First-principles data

orthorhombic CrHPO3·2H2O (P212121) by r²SCAN+U => dE_g/dP -24.6 meV/GPa, calculated band gap volume deformation potential 1.16 eV, calculated direct band gap deformation potential ∂E_g,dir/∂ln V 1.13 eV, volume scaling exponent of the magnetic moment 0.05, bulk modulus 46.9 GPa
monoclinic MnMg5Se6 (C2/m) by r2SCAN meta-GGA => dE_g/dP 8.6 meV/GPa, calculated band gap volume deformation potential -0.58 eV, calculated direct band gap deformation potential ∂E_g,dir/∂ln V -0.59 eV, volume scaling exponent of the magnetic moment 0.04, bulk modulus 67.3 GPa
trigonal ReTl2F6 (P-3m1) by r2SCAN meta-GGA => dE_g/dP -8.3 meV/GPa, calculated band gap volume deformation potential 0.28 eV, calculated direct band gap deformation potential ∂E_g,dir/∂ln V 0.19 eV, volume scaling exponent of the magnetic moment 0.00, bulk modulus 33.5 GPa
tetragonal MnY2O2Se2 (P-4m2) by r2SCAN meta-GGA => dE_g/dP -3.2 meV/GPa, calculated band gap volume deformation potential 0.24 eV, calculated direct band gap deformation potential ∂E_g,dir/∂ln V 0.64 eV, volume scaling exponent of the magnetic moment 0.26, bulk modulus 76.0 GPa